| Formula | Space group | Functional | Result | expt. |
|---|---|---|---|---|
| Ca3Zn2Ga3 | Cmcm | DFT (r2SCAN) | calculated density 4.33 g/cm^3; energy relative to competing phases 22 meV/atom; crystal binding energy relative to isolated atoms 2.69 eV per atom; D(EF) 0.54 per eV per atom | - |
| As₄S₄ | C2/c, monoclinic | r2SCAN+rVV10 | calculated density 3.54 g/cm^3; energy relative to competing phases -8 meV/atom; crystal binding energy relative to isolated atoms 3.23 eV per atom | As4S4 (monoclinic): density 3.5 g/cm³ (298 K) |
| Ag₂HgGeTe₂Se₂ | C2, monoclinic | r2SCAN+rVV10 | calculated density 6.59 g/cm^3; energy relative to competing phases 30 meV/atom; crystal binding energy relative to isolated atoms 2.83 eV per atom | - |
| TiCrC₂ | P6₃/mmc, hexagonal | DFT (r2SCAN) | calculated density 5.65 g/cm^3; energy relative to competing phases 60 meV/atom; crystal binding energy relative to isolated atoms 6.28 eV per atom; D(EF) 0.08 per eV per atom | - |